DFT results

1. breakdown of Al(CH3)Cl2 already adsorbed on molybdenum (111) into AlCl2* and CH3*: RPBE//rev-vdW-DF2 (remark: this method puts whole depositions too far uphill) ΔE<sub>r</sub> (each adsorbed species calculated separately) 0.14 eV
2. cubic Rh in Fm-3m, in compression along [111], other stresses relaxed: r²SCAN (remark: run without spin, though a magnetic state lies lower at the highest stress) effective elastic modulus of the slowest sound wave at a compressive strain of 8% 86.8 GPa, effective elastic modulus of the slowest sound wave at a compressive strain of 10% 58.9 GPa
3. β-ZrF4(100) with one added ZrF4 unit, reaction Zr* + 4 F* + 2 SiCl4(g) → ZrF2Cl2(g) + 2 SiFCl3(g) at the added Zr atom (originally bonded to 6 F), 1.54 nm² cell: ωB97M-V//r²SCAN+rVV10 (remark: r2SCAN+rVV10 missed its lab check on which materials etch) overall reaction energy per removed atom 1.44 eV
4. HfCl<sub>4</sub> adsorbed on TiN(111) terminated by a complete O layer on the sites of the next N layer, coverage 1.08 per nm², intact: vdW-DF2 (remark: not checked against measurements; an idealized termination; at best metastable, as a reacted form is lower in r2SCAN+rVV10) adsorption energy (negative if bound) -0.44 eV
5. one tin atom on free-standing monolayer 1H-MoS<sub>2</sub> with one molybdenum vacancy, at the transition state for passing through: r²SCAN+rVV10 distance of the atom from the monolayer mid-plane 1.73 angstrom, atoms-in-molecules (AIM) charge on Sn 1.33 e, Hirshfeld spin population of Sn, N↑ − N↓ 0.00 Bohr magnetons, total magnetization 0 Bohr magnetons, shortest tin–sulfur distance 2.34 angstrom, deformation energy, E<sub>def</sub>, of the 2D sheet 1.59 eV
6. N dangling bond (backed by three Ga) with O in place of the N near the interface of Al2O3 on Al0.25Ga0.75N(0001), 1.2 Å into the Al0.25Ga0.75N from interface 2, the N face, (000-1), of Al0.25Ga0.75N against Al2O3: HSE06 (remark: one site in one model; not checked against measurements) passivation reaction energy (negative if exothermic) exchanging atoms with O2 molecules and N2 molecules (Fermi level at mid-gap of Al0.25Ga0.75N) -4.09 eV
7. wurtzite-structure Al<sub>0.67</sub>Sc<sub>0.33</sub>N containing 4.17 at.% calcium and 4.17 at.% silicon relative to total cations, stress-free, one quasi-random Al28Sc16Si2Ca2N48 cell, uniform polarization reversal through the layered hexagonal structure: r²SCAN+rVV10 volume per cation at the transition state 22.43 Å3, transition-state c/a ratio 1.283, calculated band gap (at the transition state) 2.08 eV
8. aqueous cleavage of the Si-N bond of Si(NH2)2(OH)-NHSiH3 (a cluster model of silicon nitride) by water (helped by NH4⁺), 3 further explicit waters, etchant at 1 mol/L, associative path: LC-ωPBE-D3(BJ)/SMD//B3LYP-D4 (remark: this method missed its lab check; in ωB97M-V/SMD it lies below a neighboring minimum, so is no barrier from that side) free energy of the third activated complex (H transfer) relative to the sum of the individual reactant free energies at 25 °C -5.3 kJ/mol
9. antipolar o-ZrO<sub>2</sub> (Pbca) with 3.12% Mg cation substitution compensated by 1.56% vacancies on the O sublattice, clamped to the polar phase's (001) plane at +2% biaxial strain, in its own lowest orientation, one quasi-random Zr31MgO63 cell: GGA-PBEsol (remark: not checked against measurements) smallest pseudocubic lattice constant 4.944 angstrom, intermediate edge length of the pseudocubic cell 5.150 angstrom, maximum pseudocubic lattice parameter 5.353 angstrom
10. Zr-doped InGaZnO<sub>4</sub> (R3m, 11.1% of In sites substituted, 1.4×10²¹ cm⁻³), crystal with Ga and Zn in separate layers, periodic array of neutral dopants, at the undoped r2SCAN lattice, no spin-orbit coupling: r²SCAN (remark: the same calculation in HSE06 missed its lab check) calculated band gap change of the undoped host at the same electron concentration in a jellium background -0.002 eV, increase in the absorption threshold energy on adding the same number of electrons to the undoped host in jellium 1.355 eV, optical mass m<sub>opt</sub> with the donors replaced by host atoms and jellium at the same free-electron count 0.465 m₀, Drude plasma frequency of the pristine host with the same electron concentration and a uniform compensating background 2.01 eV
11. the transition state of the gas-phase reaction SiCl3(CH2CH2CH3) + HOSiH2OSiH2OH → SiCl2(CH2CH2CH3)(OSiH2OSiH2OH) + HCl, singlet path; second reactant: a molecular model of a pair of neighbouring silanols; surface modeled: silica: ωB97X-D3(BJ) H···Cl separation in the nascent bond 1.91 angstrom, Mayer bond order of the incipient H···Cl bond 0.24
12. elementary step cyclo[CCCHCHCH]_ads → CHCHCHCC_ads at the Ni/Si-terminated NiSi(111) surface: harmonic transition-state theory on RPBE//rev-vdW-DF2 (remark: the surface itself rearranges) log10(k<sub>f</sub>/s⁻¹) at 200 °C -10.8, log10(k<sub>f</sub>/s⁻¹) at 300 °C -6.7, log10(k<sub>f</sub>/s⁻¹) at 400 °C -3.7, common logarithm of the rate constant of the back reaction in s⁻¹ at 300 °C 1.9
13. a-Ta<sub>2</sub>O<sub>5</sub> (4.7 OH/nm²), reaction O-H* + HfCl4 → O-HfCl3* + HCl at a full inhibitor layer of butanethiol (bound by BuSH + OH* → C4H9S* + H2O; 3.1 per nm²), less one molecule per cell,, 1.27 nm² cell, gas at 10 Pa: transition-state theory on optB88-vdW//r²SCAN+rVV10 (remark: not checked against measurements; one patch of a glass that a learned potential made; the separated products may be too high; the slab has a lower form; with estimated vibrations) −k<sub>B</sub> d ln k<sub>des</sub>/d(1/T) of the gaseous product at 250 °C 0.31 eV, lg(k<sub>des</sub>/s⁻¹) for gaseous product desorption, T = 250 °C 12.5
14. Co in P63/mmc, free-standing 0.43 nm diameter [10-10] nanowire, 6 atoms per repeat, 300 K, current along the wire: GGA-PBEsol (remark: not checked against measurements; a lower magnetic state may have been missed) G<sub>ball</sub> (ΔE<sub>F</sub> = -0.2 eV) 1.65 G₀, G<sub>ball</sub> (ΔE<sub>F</sub> = -0.1 eV) 2.09 G₀, G<sub>ball</sub> (ΔE<sub>F</sub> = +0.1 eV) 3.89 G₀, G<sub>ball</sub> (ΔE<sub>F</sub> = +0.2 eV) 3.58 G₀
15. monoclinic HfO2 in P21/c, interstitial Rh, net spin 0 μB at charge +3 and 1 μB at charge +2: r²SCAN (remark: a lower electronic state was found; the host also self-traps holes; such energies were too low in their lab check) vertical excitation energy from the VBM to the defect level, initial charge state +3 2.67 eV
16. otherwise H-saturated Ge(110), reaction Si2H6(g) → SiH3* + SiH3* (dissociative adsorption) at two bonded surface atoms (bare Ge and bare Ge), 1.36 nm² cell: HSE06-D3(BJ)//r²SCAN+rVV10 (remark: r2SCAN+rVV10 missed its lab check on barriers) forward reaction barrier from the adsorbed state 0.79 eV, energy of the transition state above the separated reactants 0.21 eV, reverse barrier height E<sub>b</sub>,rev 2.43 eV, overall activation energy, largest rise from any state to a later one 0.79 eV